A neutral vacant Ba site (13-fold site) in Ba-Sr-Mg compound Ba2SrMg [P4mm] (32-atom supercell, elemental reference states) was studied in HSE06 hybrid DFT (remark: doubtful: it includes the strain energy of another functional's geometry), where its defect formation energy equals 1.38 eV.
Within mBEEF, Fe at the Ir position (site 1 of 2) in strontium iridium phosphide SrIr2P2 [P3_2] (1-in-18 replacement) (remark: doubtful: the run may have ended in a false, metastable or unconverged electronic or spin state) is found to have a net μ_spin per cell of 0.373 μ_B and a maximum spin magnetic moment on a single atom of 0.291 μ_B.